| compound | case | method | remark | result |
|---|---|---|---|---|
| the reaction CH3CH2I* → CH2CH2I* + H* on Rh(111) precovered with 9.9 F per nm² | 1.01 nm² cell | harmonic transition-state theory on optB88-vdW//rev-vdW-DF2 | the same calculation in rev-vdW-DF2 missed its lab check on clean surfaces' barriers; the barrier may be too high, as the path starts above the reactants' lowest state; any barrier to entering the layer is left out | log10 of the reaction probability per collision from the gas (300 °C, if the layer doesn't block it) 0.0 |
| H<sub>2</sub>O* → OH* + H* on Mo(110) precovered with 2.9 (CH<sub>3</sub>)<sub>3</sub>CN/nm² | surface cell area 1.75 nm² | harmonic transition-state theory on optB88-vdW//rev-vdW-DF2 | the same calculation in rev-vdW-DF2 missed its lab check on clean surfaces' barriers; any barrier to entering the layer is left out | log10 of the reaction probability per collision from the gas (300 °C, if the layer doesn't block it) -0.5 |
| the reaction PtCl2(CO)2* → PtCl(CO)2* + Cl* on Si-terminated PtSi(011) (axes b < a < c) precovered with 15.8 Si per nm² | 1.58 nm² cell | harmonic transition-state theory on rev-vdW-DF2 | this method missed its lab check on clean surfaces' barriers; the barrier may be too high, as the path starts above the reactants' lowest state; the saddle has no imaginary mode on a rigid slab; the search may have missed a lower arrangement of the layer; the saddle is mainly another motion than the bond's breaking; may be too fast, as any rise to the separated fragments isn't counted | log10 of the reaction probability per collision from the gas (300 °C) 0.0 |
| the reaction CH3CH2OH* → CH2CH2OH* + H* on Ru(0001) precovered with 2.0 CH2CHCHCH2 per nm² | 1.02 nm² cell | harmonic transition-state theory on RPBE//rev-vdW-DF2 | any barrier to entering the layer is left out | log10 of the reaction probability per collision from the gas (300 °C, if the layer doesn't block it) -15.1 |
| RuCl2(CO)3* → RuCl(CO)3* + Cl* step on Al-terminated RuAl(100) at a CH3 precoverage of 5.6 nm⁻² | A = 1.07 nm² | harmonic transition-state theory on optB88-vdW//rev-vdW-DF2 | the same calculation in rev-vdW-DF2 missed its lab check on clean surfaces' barriers; the layer rearranges into a higher form than its reference, and a lower one may exist; any barrier to entering the layer is left out; may be too fast, as any rise to the separated fragments isn't counted | log10 of the reaction probability per collision from the gas (300 °C, if the layer doesn't block it) 0.0 |
| reaction Co(iPr-amd)2* → Co(CH3CH(CH3)NC(CH3)NC(CH3)CH3)(iPr-amd)* + H* on Co/Si-terminated CoSi(100) precovered with 10.2 H per nm² | 1.56 nm² cell, iPr-amd: N,N'-diisopropylacetamidinate | harmonic transition-state theory on RPBE//rev-vdW-DF2 | the barrier may be far too high, as the path may not begin at the reactant's lowest pose; may be too fast, as any rise to the separated fragments isn't counted; may be bound too weakly, as this method favours another spin | log10 of the reaction probability per collision from the gas (300 °C, if the layer doesn't block it) -37.1 |
| MoO<sub>2</sub>Cl<sub>2</sub>* → MoO<sub>2</sub>Cl* + Cl* step on Mo<sub>3</sub>Si(110) with Si termination and 7.4 Cl per nm² preadsorbed | surface cell area 1.35 nm² | harmonic transition-state theory on r²SCAN+rVV10//rev-vdW-DF2 | the same calculation in rev-vdW-DF2 missed its lab check on clean surfaces' barriers; the barrier may be too high, as the path starts above the reactants' lowest state; the layer rearranges into a higher form than its reference, and a lower one may exist; the saddle is mainly another motion than the bond's breaking; may be too fast, as any rise to the separated fragments isn't counted | log10 of the reaction probability per collision from the gas (300 °C, if the layer doesn't block it) -10.2 |
| reaction Ir(C2H4)2(acac)* → Ir(CH3C(O)CC(CH3)O)(C2H4)2* + H* on Ir(211) precovered with 7.7 CO per nm² | 1.82 nm² cell, acac: acetylacetonate | harmonic transition-state theory on RPBE//rev-vdW-DF2 | may be too fast, as any rise to the separated fragments isn't counted | log10 of the reaction probability per collision from the gas (300 °C, if the layer doesn't block it) -45.0 |
| dissociation of adsorbed WOCl<sub>4</sub> into adsorbed WCl<sub>4</sub> and O on H-covered, Si-terminated tetragonal WSi<sub>2</sub>(112) (7.2 H nm⁻²) | surface cell area 1.24 nm² | harmonic transition-state theory on r²SCAN+rVV10//rev-vdW-DF2 | the same calculation in rev-vdW-DF2 missed its lab check on clean surfaces' barriers; the layer rearranges into a higher form than its reference, and a lower one may exist; any barrier to entering the layer is left out; DFT didn't follow the whole path; may be too fast, as any rise to the separated fragments isn't counted | log10 of the reaction probability per collision from the gas (300 °C, if the layer doesn't block it) -0.3 |
| Nb(CH<sub>3</sub>)<sub>3</sub>Cl<sub>2</sub>* → Nb(CH<sub>3</sub>)<sub>3</sub>Cl* + Cl* step on Si-terminated NbSi<sub>2</sub>(10-12) at a N(CH<sub>3</sub>)<sub>2</sub> precoverage of 3.3 nm⁻² | surface cell area 1.53 nm² | harmonic transition-state theory on optB88-vdW//rev-vdW-DF2 | the same calculation in rev-vdW-DF2 missed its lab check on clean surfaces' barriers; the surface itself rearranges; the search may have missed a lower arrangement of the layer; may be too fast, as any rise to the separated fragments isn't counted | log10 of the reaction probability per collision from the gas (300 °C, if the layer doesn't block it) -2.7 |
| dissociation of adsorbed Si<sub>2</sub>H<sub>6</sub> into SiH<sub>3</sub>SiH<sub>2</sub>* and H* on Si-terminated MoSi<sub>2</sub>(112) (tetragonal phase) bearing 1.8 C<sub>6</sub>H<sub>6</sub> per nm² | surface cell area 1.65 nm² | harmonic transition-state theory on RPBE//rev-vdW-DF2 | DFT didn't follow the whole path | log10 of the reaction probability per collision from the gas (300 °C, if the layer doesn't block it) -10.5 |
| AlI<sub>3</sub>* → AlI<sub>2</sub>* + I* on Al/Ni-terminated NiAl(110) with 2.4 acac per nm² | 1.64 nm² cell, acac: acetylacetonate | harmonic transition-state theory on RPBE//rev-vdW-DF2 | the saddle has no imaginary mode on a rigid slab; DFT didn't follow the whole path; may be too fast, as any rise to the separated fragments isn't counted | log10 of the reaction probability per collision from the gas (300 °C, if the layer doesn't block it) -11.4 |
| reaction Ni(EtCp)2* → Ni(EtCp)* + (EtCp)* on Ni/Si-terminated NiSi(111) precovered with 1.3 (EtCp) per nm² | surface cell area 1.54 nm² | harmonic transition-state theory on RPBE//rev-vdW-DF2 | any barrier to entering the layer is left out; DFT didn't follow the whole path | log10 of the reaction probability per collision from the gas (300 °C, if the layer doesn't block it) -19.4 |
| the reaction AlH3(N(CH3)3)* → AlH2(N(CH3)3)* + H* on Al/Sc-terminated Al3Sc(111) precovered with 2.5 (MeCp) per nm² | 2.03 nm² cell | harmonic transition-state theory on r²SCAN+rVV10//rev-vdW-DF2 | the same calculation in rev-vdW-DF2 missed its lab check on clean surfaces' barriers; the surface itself rearranges; may include a further rebuilding of the surface; may be too fast, as any rise to the separated fragments isn't counted | log10 of the reaction probability per collision from the gas (300 °C, if the layer doesn't block it) 0.0 |
| reaction Ti(CH3)Cl3* → Ti(CH2)Cl3* + H* on Al-terminated γ-TiAl(110) precovered with 8.8 CH3 per nm² | surface cell area 1.37 nm² | harmonic transition-state theory on r²SCAN+rVV10//rev-vdW-DF2 | the same calculation in rev-vdW-DF2 missed its lab check on clean surfaces' barriers; the layer has a lower arrangement that the search missed; the surface itself rearranges; the search may have missed a lower arrangement of the layer; may include a further rebuilding of the surface; the layer is metastable; any barrier to entering the layer is left out; only an estimate, as no saddle converged; the slab's lower magnetic state isn't used; may be too fast, as any rise to the separated fragments isn't counted | log10 of the reaction probability per collision from the gas (300 °C, if the layer doesn't block it) -4.6 |
| reaction TiCpCl3* → Ti(cyclo[CCHCHCHCH])Cl3* + H* on Al-terminated Al3Ti(110) precovered with 8.6 Cl per nm² | surface cell area 1.4 nm² | harmonic transition-state theory on r²SCAN+rVV10//rev-vdW-DF2 | the same calculation in rev-vdW-DF2 missed its lab check on clean surfaces' barriers; the surface itself rearranges; the layer rearranges into a higher form than its reference, and a lower one may exist; may include a further rebuilding of the surface; the layer is metastable; may be too fast, as any rise to the separated fragments isn't counted | log10 of the reaction probability per collision from the gas (300 °C, if the layer doesn't block it) -17.9 |
| the reaction Al(CH3)2Cl* → Al(CH3)2* + Cl* on Al/Ir-terminated IrAl(110) precovered with 3.9 Al per nm² | 1.02 nm² cell | harmonic transition-state theory on RPBE//rev-vdW-DF2 | may be too fast, as any rise to the separated fragments isn't counted | log10 of the reaction probability per collision from the gas (300 °C) 0.0 |
| reaction Si<sub>2</sub>H<sub>6</sub>* → SiH<sub>3</sub>SiH<sub>2</sub>* + H* on Ru/Si-terminated CsCl-type RuSi(110) with 3.1 PF<sub>3</sub> per nm² preadsorbed | surface cell area 0.97 nm² | harmonic transition-state theory on rev-vdW-DF2 | this method missed its lab check on clean surfaces' barriers | log10 of the reaction probability per collision from the gas (300 °C, if the layer doesn't block it) 0.0 |
| surface reaction SiH<sub>3</sub>Cl* → SiH<sub>3</sub>* + Cl* over Si-terminated CoSi<sub>2</sub>(111) with a preadsorbed ethylcyclopentadienyl density of 3.4 per nm² | surface cell area 1.49 nm² | harmonic transition-state theory on RPBE//rev-vdW-DF2 | the layer has a lower arrangement that the search missed; no saddle, and the path may rise further | log10 of the reaction probability per collision from the gas (300 °C, if the layer doesn't block it) -28.5 |